Calculated properties

According to r2SCAN molecular dynamics, one impact of a neutral 8 eV He atom on bare W(100) (incident along the normal, on a line that passes 1.18 Å from W at the top and 1.79 Å from W at the top, slab at 0 K, depths below the host's highest atom, negative above it) (remark: one trajectory, not a mean) has a kinetic energy of the projectile (at 0.7 fs) of 7.95 eV, a kinetic energy of the projectile (at 4 fs) of 7.83 eV, a kinetic energy of the projectile (at 7.4 fs) of 7.50 eV, a kinetic energy of the projectile (at 10.8 fs) of 6.56 eV, a kinetic energy of the projectile (at 14.9 fs) of 3.13 eV and a kinetic energy of the projectile (at 20.1 fs) of 3.08 eV. According to PBE0-D4//rev-vdW-DF2, solid In(C6H14NS)2Cl (C6H14NS has SMILES CN(C)CC(C)(C)[S-]) (crystalline molecular solid of P212121 symmetry, 4 formula units per primitive unit cell) (remark: the same calculation in rev-vdW-DF2 missed its lab check on differences between like compounds) has a static sublimation energy (no vibrations) of 117.6 kJ/mol, a sublimation enthalpy at 298 K (estimated as the static energy minus 2RT) of 112.6 kJ/mol and a D4 dispersion part of the static sublimation energy of 115.5 kJ/mol. At the ωB97M-V//ωB97X-D3(BJ) level, the dissociative (e,2e) ionization of gas-phase C₂F₅CN to CN⁺ and neutral C₂F₅ (parent molecule: pentafluoropropionitrile) shows a thermochemical threshold energy at 0 K of 18.83 eV. At the RPBE//PBE0-D3(BJ) level, the gas-phase reaction CH3CH2CH2N(CH3)CH3 → HN(CH3)2 + CH3CHCH2 (remark: the same calculation in ωB97M-V missed its lab check on main-group barriers) shows an activation enthalpy at 298 K (one step) of 255.4 kJ/mol.